DFT results

1. trigonal zinc germanium nitride (space group P3m1): PET-MAD-S 1.6+D3(BJ) (machine-learned potential) formation energy -0.22 eV/atom